DFT results

1. TaNbInC in P-3m1: r²SCAN elastic constant (C11) 313 GPa, elastic constant (C12) 84.4 GPa, elastic constant (C13) 129 GPa, elastic constant (C33) 299 GPa, elastic constant (C44) 117 GPa, elastic constant (C14) 0.3 GPa